Calculated properties

Formula & Symmetry & Case & Method & Remark & Result \\
\hline
amorphous Ga-Zn oxide (Ga:Zn = 2:1) & - & O atom (bonded to 2 Ga and 1 Zn; 3.11 Å from the defect) at interstitial H (charge +1; as a hydroxyl; nearest metals Zn at 2.3 Å, Ga at 2.4 Å, Zn at 2.8 Å, Ga at 3.0 Å and Ga at 3.1 Å) & r2SCAN meta-GGA & not checked against measurements; a learned potential made the glass; without the cell's charged background, about 0.2 eV higher per unit of positive charge; with the core hole its sign may differ & O 1s binding energy shift in the initial-state approximation, relative to the O mean in the pristine film 0.12 eV; ΔEB(O 1s, initial state) with respect to the same site in the defect-free cell 0.01 eV \\
bare α-Al2O3(0001) & - & reaction Zr(NEtMe)4 → Zr(NEtMe)3* + NEtMe* (dissociative adsorption), simulation box cross-sectional area: 1.37 nm2 & r²SCAN+rVV10 & - & energy of the slab's highest occupied state with respect to vacuum prior to reaction -6.70 eV; lowest unoccupied orbital energy of the unreacted slab on the vacuum scale -1.34 eV; outward dipole moment of the cell at the transition state relative to the unreacted surface 0.52 e Å \\
Al4 As1 Sb3 & P-43m & Zr_Al defect, alloy with ordered site occupancies & r²SCAN+rVV10 with HSE06 band edges + a polaron self-interaction correction & spin-orbit coupling matters here, and is left out; less sure for a partly filled d or f shell; this method missed its lab check & (+1/0) donor level above the valence band 0.97 eV; (+1/0) donor level below the conduction band 0.45 eV \\
monoclinic gallium(III) oxide & - & (Ca_Ga + V_O) complex, charge +3, spin 1, on the Ga site with 4 O at a mean 1.84 Å and the O site with 3 Ga at a mean 1.91 Å, about C1 symmetry, nucleus: Ga with 4 O at 1.82 to 1.86 Å, 3.38 Å from the atom with the most spin & DD-PBE0 on HSE06 geometries & the isotropic part lacks core polarization & ⁶⁹Ga isotropic hyperfine coupling -7.01 MHz; b(⁶⁹Ga) (axial hf term, A∥ = a + 2b) 0.25 MHz \\
I atom transfer from adsorbed SiClI3 to the Si-terminated Mo5Si3(110) surface, leaving SiClI2* & - & - & harmonic transition-state theory on r²SCAN+rVV10//rev-vdW-DF2 & the same calculation in rev-vdW-DF2 missed its lab check on barriers & 200 °C forward rate constant, log10(k/s⁻¹) -1.2; 300 °C forward rate constant, log10(k/s⁻¹) 1.3; 400 °C forward rate constant, log10(k/s⁻¹) 3.0; lg(k_rev/s⁻¹) at 300 °C, site-normalised, unit coverages -3.1; log10 of the reaction probability per gas-surface collision at 300 °C 0.0 \\
amorphous gallium-zinc oxide (1:2 Ga:Zn) & - & O atom (bonded to 2 Ga and 1 Zn; 2.82 Å from the defect) at an O vacancy holding one H (charge -1; as H on metal; the missing O was bonded to 3 Ga; nearest metals Ga at 1.5 Å, Ga at 1.9 Å, Ga at 2.0 Å, Zn at 2.5 Å and Zn at 3.4 Å) & r2SCAN meta-GGA & such values missed their lab check; a learned potential made the glass; it may ionize in a larger cell; metals trap two of the electrons, and in HSE06 such forms are almost never as stable as charge +1; the sign means little, as η is near 1 & C_Q (e²qQ/h) of ¹⁷O 5.31 MHz; quadrupolar asymmetry 0.95 \\
perovskite CaTiO3 with 1 In for Ti and 1 interstitial H in 8 formula units & - & lowest arrangement found, stress-free, space group P1, pseudocubic axes a ≤ b ≤ c & r²SCAN+rVV10 & this method missed its lab check; the cell is polar, so this may be a frozen ferroelectric's response & ω_soft (E ∥ a) 120 cm⁻¹; frequency of the soft mode polarized along b 67 cm⁻¹; frequency of the c-polarised soft phonon 237 cm⁻¹; fraction of the a-axis ionic permittivity due to the soft mode 0.23; Δε_soft/ε_ion along b 0.79; soft-mode fraction of the ionic dielectric tensor component ε_ion,cc 0.07 \\
BN (boron nitride) & P6_3mc & WZ, (0001)[1-100] shear loading, other σij = 0 & DFT (PBEsol) & past the first instability in r2SCAN & shear stress based on instantaneous area at a shear strain γ of 28% 70.5 GPa; shear stress based on instantaneous area at a shear strain γ of 29.8% 71.3 GPa \\
AlN (aluminum nitride) & - & Ni_i defect, q = +1, 1 unpaired spin, defect density 1e20 cm⁻³, without phonon-carrier scattering & PBEsol (partly with r²SCAN force constants) + T-matrix and Boltzmann transport & the same calculation in r2SCAN missed its lab check on dopants that give free carriers; the defect's scattering is probably a little low; leaves out scattering by the defect's spin or reorientation; sensitive to a small gap between the defect's levels & lattice thermal conductivity perpendicular to the c axis at 300 K 103 W m⁻¹ K⁻¹; phonon thermal conductivity parallel to the c-axis at T = 300 K 105 W m⁻¹ K⁻¹ \\
CHCHCHC adsorbate on Rh(100) & - & - & rev-vdW-DF2 & this method missed its lab check & E_f (vs. CH4(g), H2(g)) 3.40 eV \\
OH-terminated α-cristobalite SiO2(101) bearing 4.9 single Si–OH groups per square nanometer & - & C atom (in C10H10LaO3; bonded to H and 2 C; C-C 1.38 to 1.49 Å) of the adsorbed product of the step O-La(C5H5)2* + O3 → O-La(C5H5)(C5H5O3)* (earlier: LaCp3 binds at O-H and loses Cp as CpH), coverage 0.61 × 10¹⁴ cm⁻² & r²SCAN ΔSCF on r²SCAN+rVV10 geometries & not checked against measurements; the product may have lower forms & initial-state part of the C 1s shift (relative to C bonded to H, 2 C and La in gaseous LaCp3) -0.28 eV \\
NbO(OH)2-NHNbO(OH)2 + H2O2 reaction (aq, Nb–N cleavage, O–O retained, cluster model of oxidized Nb nitride surface) & - & with 3 extra explicit water molecules and 1 M etchant, route where the new group first attaches to the metal & PBE0-D3(BJ)/SMD//B3LYP-D4 & this method missed its lab check; the metal has fewer neighbors than in many solids, so may react far more easily than its film; the metal may hold too few waters; ωB97M-V's barriers on metals are below measured ones; forms with a further bridge, which can be much lower, were left out & Gibbs free energy of activation ΔG‡ at 25 °C for the greatest climb from the reactants or any previously reached minimum 7.8 kJ mol⁻¹; lg(k/s⁻¹) per bond from Eyring theory at 25 °C and c(etchant) = 1 mol/L 11.4 \\
Lu7 Pd2 Te2 & Imm2 & r²SCAN meta-GGA geometry, axes labelled b, c, a from longest to shortest & HSE06 hybrid DFT & - & ρλ along the a axis at constant λ 11.7 ×10⁻¹⁶ Ω m²; ρ₀λ product along b (constant mean free path approximation) 161 ×10⁻¹⁶ Ω m²; (ρ₀λ)_c, constant mean free path 78.8 ×10⁻¹⁶ Ω m²; resistivity scaling figure of merit ρλ (constant-λ approximation, from orientation-averaged σ) 28.8 ×10⁻¹⁶ Ω m² \\
thermal-mode ALD W on W(110) (precursor: WCl6, co-reactant: Zn(C2H5)2) & - & doses: 10 Pa for 2 s then 100 Pa for 10 s, with 5 s purges & a mean-field microkinetic model on RPBE//rev-vdW-DF2 (worse than guessing on published processes) & this model missed its lab check; no growth of W, with solid WCl2 favoured; that may be false, as this functional puts deposition too far uphill & net W deposition per ALD cycle at 100 °C 0.00 atoms/nm²; net W deposition per ALD cycle at 200 °C 0.00 atoms/nm² \\
reaction MoCp2Cl2(g) + CH3OH(g) → Mo(s) + 2 CpH(g) + CO(g) + 2 HCl(g) & - & - & optB88-vdW//rev-vdW-DF2 & this method missed its lab check, putting depositions too far uphill & ZPE-uncorrected reaction energy (electronic energies only) 2.81 eV; ΔG_rxn (200 °C, each gas at 1 bar) 0.21 eV; ΔG_rxn (300 °C, each gas at 1 bar) -0.25 eV; ΔG_rxn (400 °C, each gas at 1 bar) -0.71 eV \\
monoclinic HfO2 & P21/c & C on O's site next to Si on Hf's site, on the O site with 4 Hf neighbours at a mean 2.20 Å, net spin 1 μB at charge -1 and 0 μB at charge -2 & DD-r²SCAN & one charge is never the lowest (negative U); such barriers missed their lab check, and real ones can be far lower & classical barrier to electron trapping by the defect in charge state -1, from configuration-coordinate curves 0.56 eV; non-radiative electron-capture barrier by Marcus theory, starting from charge state -1 0.53 eV \\
the gas-phase oxidative addition Ru(Me-amd)2(CO) + Si2H6 → Ru(Me-amd)2(SiH3)2(CO) & - & Me-amd: N,N'-dimethylacetamidinate & ωB97X-D3(BJ) & a species has a lower, rearranged form; the bond is only partly broken in the product & net atomic charge of Ru in the product from Hirshfeld population analysis 0.36 e \\
Ti5Si3 & P63/mcm & Y on Si's site & r2SCAN meta-GGA & - & Y magnetic moment 0.09 μ_B; trace of the relaxation volume tensor 14.3 Å³; minimum Y-Ti distance 2.68 Å; minimum Y-Si distance 2.96 Å \\
low-density a-InGaZnO4 (ρ = 5.24 g/cm³) & - & Ga atom (bonded to 4 O; 3.49 Å from the defect) at an O vacancy holding two H (charge 0; as two H on metals; the missing O was bonded to 1 In, 1 Ga and 1 Zn; nearest metals Ga at 1.7 Å, Zn at 2.0 Å, In at 2.6 Å, Zn at 3.0 Å and In at 3.6 Å) & LAK on r²SCAN geometries & such values missed their lab check; a learned potential made the glass; includes a lasting rearrangement of the glass & ⁷¹Ga C_Q 6.7 MHz \\
Co(0001) (clean surface) & - & C atom (in CF; bonded to F, and to 3 Co of the surface) of reacted CF2 (split into CF (on Co) and F (on Co)), coverage 1.19 × 10¹⁴ cm⁻² & PBEsol ΔSCF on r²SCAN+rVV10 geometries & its lab check passed, but had no case like this; other products may be lower & BE(C 1s) relative to the Fermi edge with single-line experimental calibration 285.15 eV \\
WC (tungsten carbide) & P-6m2 & vacancy-mediated Sn diffusion, substitutional on the C site, paired with a C vacancy, chemical potentials limited by the elemental phases or spontaneous vacancy formation, competing compounds neglected & RPBE on r²SCAN geometries & the same calculation in r2SCAN missed its lab check; an upper bound; diffusion in real samples may be far faster & Ea for diffusion, equilibrium cv, W-rich 5.25 eV; Ea for diffusion, equilibrium cv, C-rich 5.66 eV \\
aqueous cleavage of the Zn-O bond of Zn(OH)(H2O)2-OZn(OH)(H2O)2 (a cluster model of an oxide of In, Ga, Zn or Sn, such as IGZO or ITO) by HO2⁻ (keeping its O-O bond) & - & with 3 extra explicit water molecules and 1 M etchant, route where the new group first attaches to the metal & ωB97M-V/SMD//B3LYP-D4 & this method missed its lab check; the metal has fewer neighbors than in many solids, so may react far more easily than its film; the metal may hold too few waters; ωB97M-V's barriers on metals are below measured ones; forms with a further bridge, which can be much lower, were left out & Gibbs free energy of activation ΔG‡ at 25 °C for the greatest climb from the reactants or any previously reached minimum 28.4 kJ mol⁻¹; lg(k/s⁻¹) per bond from Eyring theory at 25 °C and c(etchant) = 1 mol/L 7.8 \\
CoSi (cobalt monosilicide) & P2_13 & helium trapped by the silicon vacancy, He coordinated by 7 Co and 6 Si, vacancy formation energy included, He referenced to He gas and removed Si to elemental Si & RPBE on rescaled r²SCAN geometries & not checked against measurements & heat of solution without zero-point correction 4.58 eV; ΔE_sol (with r2SCAN ZPE correction) 4.68 eV \\
zinc-blende SiGe & - & (Sb_Si + V_Si) complex, ordered alloy, total magnetic moment 1 μB for q = 0 and 2 μB for q = -1 & DD-r²SCAN & the same atoms are lower as another defect; the spin is unsure; such values missed their lab check & photoluminescence linewidth at 0 K for recombination of a conduction-band electron with the defect in charge state 0 0.08 eV; emission FWHM at 0 K for hole capture in charge state -1 0.07 eV \\
the gas-phase insertion WO2Cl2 + GeH2 → WO2(GeH2Cl)Cl & - & - & transition-state theory with Eckart tunneling on PW6B95-D3(BJ)//ωB97X-D3(BJ) & the same calculation in ωB97M-V missed its lab check on rates; in ωB97M-V at 300 °C it's limited by collisions, so only an upper bound; overstated, as the saddle lies below the reactants; may be far slower at low pressure & log10(k∞/cm³ molecule⁻¹ s⁻¹) at 100 °C -9.5; log10(k∞/cm³ molecule⁻¹ s⁻¹) at 200 °C -9.5; log10(k∞/cm³ molecule⁻¹ s⁻¹) at 300 °C -9.4; log10(k∞/cm³ molecule⁻¹ s⁻¹) at 400 °C -9.4 \\
oxygen vacancy with incorporated sulfur near the interface between amorphous HfO2 and the amorphous InGaZn4O7 beneath it & - & in the amorphous HfO2, 0.2 Å away from interface 1 & HISS & one site in one model; a metastable level in HSE06; the defect moves or rebonds away from this site; includes a wider rearrangement of the stack; an unsure charge correction; its depth differs with its charge; the same calculation in HSE06 missed its lab check & trap energy ET − EV for the +5/+4 transition, with respect to the a-InGaZn4O7 valence band 2.04 eV \\
V_OH defect (one H inside an O vacancy) in a-In-W-Zn-O with In:W:Zn = 3:1:2 & - & EF − E_CBM = 0, vs. ½O2 and ½H2 & HSE06 (relaxed in HSE06) & a learned potential made the glass; not checked against measurements; single trapped electrons weren't searched, and may be lower in hybrids & standard deviation of the defect formation energy across sites (q = +1) 0.25 eV \\
SiC (silicon carbide) & F-43m & under uniaxial strain perpendicular to (100), in-plane lattice parameters fixed & r2SCAN meta-GGA & past the first instability in r2SCAN & σ_true at 33% tensile strain 94.7 GPa; σ_true at 36% tensile strain 95.6 GPa; σ_true at 39% tensile strain 94.0 GPa; σ_true at 42% tensile strain 90.3 GPa \\
solid Os(cod)(C6H4F2) (C6H4F2 has SMILES Fc1ccc(F)cc1) & - & molecular crystal, P212121, Z = 4 (primitive cell), model packing from the Ru analogue, not an observed structure & r²SCAN-D4//rev-vdW-DF2 & the same calculation in rev-vdW-DF2 missed its lab check on differences between like compounds & electronic sublimation energy (no vibrational corrections) 97.2 kJ mol⁻¹; ΔH_sub(298 K) estimated as ΔE_static − 2RT 92.3 kJ mol⁻¹; dispersion component (D4) of the static energy of sublimation 62.4 kJ mol⁻¹ \\
Ni & Fm-3m & step along [011] on the (100) surface, unreconstructed, one layer high, from the vicinal (3 -1 1) surface with terraces 3.7 Å wide & RPBE on rescaled PBEsol geometries & the same calculation in r2SCAN+rVV10 missed its lab check & formation energy per step-edge period 164 meV; step line energy 65.4 meV/Å \\
non-crystalline In2O3 & - & O atom (bonded to 4 In; 3.83 Å from the defect) at interstitial H (charge +1; as a hydroxyl; nearest metals In at 2.4 Å, In at 2.7 Å, In at 2.8 Å, In at 2.9 Å and In at 3.7 Å) & r2SCAN meta-GGA & such values missed their lab check; a learned potential made the glass & C_Q (e²qQ/h) of ¹⁷O 2.04 MHz; quadrupolar asymmetry 0.29 \\
Al1 In1 P2 & P-4m2 & Sc_In defect, chemical potentials referenced to the elemental phases & HSE06 hybrid DFT & a hybrid suits this metal reservoir poorly; not checked against measurements & formation energy for EF in the middle of the band gap -1.35 eV; preferred defect charge q with the electron chemical potential at mid-gap 0.00 e; charge-state 0 formation energy (EF at the VB maximum) -1.35 eV \\